Calculated properties

When WBr5 + O2 + CH3OH thermal ALD of W on an W(110) substrate, reactants dosed in the order listed (doses: 10 Pa for 2 s then 100 Pa for 10 s then 100 Pa for 10 s, with 5 s purges) is calculated with a mean-field microkinetic model on optB88-vdW//rev-vdW-DF2 (worse than guessing on published processes) (remark: this model missed its lab check; saturation is unsure, as dense layers rebuild the surface; no growth of W, with solid W17O47 favoured; that may be false, as this functional puts deposition too far uphill), the net W growth per cycle at 100 °C is 0.00 atoms/nm², the net W growth per cycle at 300 °C is 0.00 atoms/nm² and the net W growth per cycle at 400 °C is 0.00 atoms/nm².